First-principles data

the Σ5 (001) twist grain boundary in diamond-cubic Si by r2SCAN (remark: not checked against measurements) -> work of separation 2.68 J/m^2
amorphous In-Ga-Zn oxide (In:Ga:Zn = 5:1:3), O atom (bonded to 1 Ga and 2 Zn; 3.87 Å from the defect) at interstitial H (charge +1; as a hydroxyl; nearest metals Zn at 2.3 Å, In at 2.6 Å, In at 2.7 Å, In at 2.7 Å and Zn at 3.0 Å) by r2SCAN (remark: such values missed their lab check; a learned potential made the glass) -> electric quadrupole coupling constant C_Q of the O-17 nucleus 4.56 MHz, quadrupolar asymmetry parameter ηQ 0.66
beta-Si₃N₄, point defect Se_N, N site, CN = 3 (Si), d_avg = 1.74 Å, M = 0 μB (q = +1), 1 μB (q = 0), metastable at q = 0 by r2SCAN (remark: one charge is never the lowest (negative U); such barriers missed their lab check, and real ones can be far lower) -> classical hole capture barrier at charge 0 from the configuration coordinate diagram 0.76 eV
a shorted capacitor of wurtzite Al0.67Sc0.33N (0001) between Si-ended NiSi2(111) electrodes, 8 cation planes thick, ordered alloy with zigzag chains of the rarer cation, fluorite-type NiSi2 strained to fit the film, abrupt single-domain model, planes counted from the interface that the polarization points away from by r2SCAN+rVV10 (remark: not checked against measurements) -> average cation charge from Bader analysis in cation layer 7 2.23 e, average cation charge from Bader analysis in cation layer 8 2.16 e
amorphous SiO2 with 4.1 Si-CH3 per nm², C atom (in C4H10Al; bonded to 2 H, C and Al; one of 2 alike) of reacted AlEt3 (split into C4H10Al (on O) and C2H5 (on Si)), coverage 0.69 per nm² by r2SCAN+rVV10 (remark: one small patch, and a learned potential made the glass; other products may be lower) -> shortest C–H bond length 1.09 angstrom, max. C-H bond distance 1.10 angstrom, bond length d(C-C) 1.54 angstrom, r(C-Al) 1.96 angstrom, vertical distance above the highest heavy atom of the adsorbate-free surface 1.9 angstrom
electron-impact cracking of CoF(CO) gas to Co(CO)⁺ + F + 2e⁻ by ωB97M-V//ωB97X-D3(BJ) (remark: not checked against measurements; unsure, as CCSD(T) disagrees) -> thermochemical threshold at 0 K 12.14 eV
gas-phase dissociation ScCl2(OEt)⁻ → ScCl2⁻ + OEt by ωB97M-V//ωB97X-D3(BJ) (remark: not checked against measurements; unsure, as CCSD(T) disagrees; a structure keeps a stray imaginary mode) -> dissociation energy D_0 4.63 eV
unsupported 5-cation-layer slab model of the (0001) surface of α-Al₂O₃ (corundum, R3̄c), bare slab, Miller indices for a 4.8 × 4.8 × 13.0 Å cell by r2SCAN+rVV10 (remark: not checked against measurements) -> separation of cation layers 1 and 2 (layer 1 outermost, mean of the two faces) 1.714 angstrom, separation of cation layers 2 and 3 (layer 1 outermost, mean of the two faces) 2.243 angstrom
monoclinic HfO₂ in #14, point defect Cd_Hf, net spin moment: 2 μB for charge +2, 1 μB for charge +1 by HISS (remark: the same atoms are lower as another defect; the carrier changes its orbital on the way; the host also self-traps holes; from an extrapolated curve; such barriers missed their lab check, and real ones can be far lower) -> classical hole capture barrier at charge +1 from the configuration coordinate diagram 0.06 eV
the reaction CH2CO* → CH2* + CO* on Rh(111) by optB88-vdW//rev-vdW-DF2 (remark: not checked against measurements) -> reaction energy E_rxn, non-interacting separate adsorbates -0.69 eV
neutral Ba atom interacting with a neutral Au atom in vacuum, stationary Au atom bombarded by Ba at the stated lab energy, classical treatment, repulsive wall only, lowest state found by scalar-relativistic r2SCAN (remark: not checked against measurements) -> cross-section for nuclear stopping at an energy of 170 eV 477 eV Å², cross-section for nuclear stopping at an energy of 509 eV 957 eV Å², cross-section for nuclear stopping at an energy of 1697 eV 1890 eV Å², cross-section for nuclear stopping at an energy of 5092 eV 3190 eV Å²
Heusler AlHfCu₂ by r2SCAN + spin-orbit coupling + Boltzmann transport (remark: the same calculation in r2SCAN missed its lab check) -> ρph(295 K) 13.1 μΩ cm, ρph(373 K) 16.8 μΩ cm, ρph(673 K) 30.5 μΩ cm
amorphous Ga-Zn oxide (Ga:Zn = 1:1), Ga atom (with a share of the trapped electrons; neighbours O at 1.86, 1.87 and 2.01 Å; nearest metal Ga at 2.38 Å; 4.33 Å from the defect) at an O vacancy holding one H (charge -1; as H on metal; the missing O was bonded to 3 Ga; nearest metals Ga at 1.8 Å, Ga at 1.9 Å, Ga at 2.3 Å, Zn at 3.1 Å and Zn at 3.2 Å) by LAK ΔSCF on r2SCAN geometries (remark: not checked against measurements; a learned potential made the glass; metals trap two of the electrons, and in HSE06 such forms are almost never as stable as charge +1; without the cell's charged background, about 0.2 eV higher per unit of positive charge) -> core-electron binding energy shift ΔCEBE of Ga 2p from the Ga mean in the defect-free film -0.39 eV
amorphous In-Ga-Zn oxide (In:Ga:Zn = 1:3:2), O atom (bonded to 1 Ga and 3 Zn; 3.24 Å from the defect) at an O vacancy holding one H (charge -1; as H on metal; the missing O was bonded to 1 In, 1 Ga and 2 Zn; nearest metals Zn at 1.4 Å, Ga at 1.6 Å, Zn at 2.3 Å, In at 2.4 Å and Ga at 3.4 Å) by HSE06 on r2SCAN geometries (remark: such values missed their lab check; a learned potential made the glass; it may ionize in a larger cell; metals trap two of the electrons, and in HSE06 such forms are almost never as stable as charge +1) -> electric quadrupole coupling constant C_Q of the O-17 nucleus 2.74 MHz
Se replacing one Sn atom in isolated 1L puckered SnSe by HSE06 (remark: the same atoms are lower as another defect; one charge is never the lowest in HSE06 (negative U); such values missed their lab check) -> donor level (+1/0) above Ev -0.09 eV, donor level (+1/0) below Ec 1.69 eV, vacuum-referenced (+1/0) charge transition level -4.86 eV
W→Ru substitution (W in place of Ru) at the Σ3 (112)[11̄0] symmetric tilt GB in CsCl-structure RuAl, substitutional at the most compressed Ru site, one solute per 0.87 nm² by r2SCAN (remark: not checked against measurements; the host has moments that may be an artifact) -> segregation energy from substitutional solution in the RuAl bulk (negative when the solute is bound) -0.05 eV
wurtzite-type GaN with lanthanum substituted on 8.33% of the cation sites, (0001) growth plane, 0% biaxial strain, one quasi-random Ga₄₄La₄N₄₈ simulation cell, free of domain walls by PBEsol (remark: the same calculation in r2SCAN+rVV10 missed its lab check) -> d33,f along the film normal 2.93 pm/V
V in #229, (112) coherent twin boundary, with an in-plane translation away from the ideal structure by PBEsol on r2SCAN geometries (remark: not checked against measurements) -> fault energy per unit area 254 mJ/m²
fluorosilicate glass (SiOF) with 7% F (modelled as Si36F8O68), one H2O molecule, at one cell's bottleneck, in a ring of 11 Si and 11 O atoms, centred 1.96 Å from the nearest atom of the undisturbed glass, closest contact H to O 2.30 Å by transition-state theory on r2SCAN+rVV10 (remark: not checked against measurements; the glass is a bond-switching model; uncertain by an order of magnitude or more; a real film may be far more permeable) -> cell-specific log10 permeability (mol/(m s Pa), dilute gas, T = 200 °C) -14.9, cell-specific log10 permeability (mol/(m s Pa), dilute gas, T = 400 °C) -14.9, cell-specific log10 permeability (mol/(m s Pa), dilute gas, T = 900 °C) -14.7
ferroelectric NbLiO₃ in #161, point defect P_O by HSE06 (remark: the host's gap is unsure; not checked against measurements) -> transition level (+3/-1) above Ev 4.08 eV, transition level (+3/-1) below Ec 1.15 eV
non-crystalline In-Zn oxide of metal composition In:Zn = 1:5, O atom (bonded to 1 In and 3 Zn; 2.88 Å from the defect) at interstitial H (charge -1; as H on metal; nearest metals Zn at 1.7 Å, Zn at 1.9 Å, Zn at 2.3 Å, Zn at 2.6 Å and Zn at 3.1 Å) by r2SCAN (remark: not checked against measurements; a learned potential made the glass; usually not the lowest form at this charge; without the cell's charged background, about 0.2 eV higher per unit of positive charge; with the core hole its sign may differ) -> O 1s XPS binding energy shift (initial-state approximation) referenced to the mean of all O sites in the defect-free film -0.02 eV, O 1s binding energy shift without final-state effects, relative to the same atom in the absence of the defect -0.08 eV
unsupported 8-cation-layer ZrO₂ (110) slab cleaved from the monoclinic P21/c phase, substitutional NH on O sites, 3 per side per 39 Å² cell by r2SCAN+rVV10 (remark: not checked against measurements) -> mean bond length of N bound to 4 cations (inside the film) 2.14 Å, mean Bader charge of N bound to 4 cations (inside the film) -1.66 e
C-type Sc₂O₃, point defect Cu_Sc, substitutional site 8a, coordination number 6 with O ligands, mean bond length at the site 2.12 Å by r2SCAN -> Bader charge on Cu for defect charge state q = +2 1.54 e, Bader charge on Cu for defect charge state q = +1 1.49 e, Bader charge on Cu for defect charge state q = 0 1.45 e, Bader charge on Cu for defect charge state q = -1 1.22 e, Bader charge on Cu for defect charge state q = -2 0.71 e
the reaction CH3CH(CH3)OH* → CH3C(CH3)OH* + H* on Mo(110) by RPBE//rev-vdW-DF2 (remark: not checked against measurements) -> reaction energy E_rxn, non-interacting separate adsorbates 0.18 eV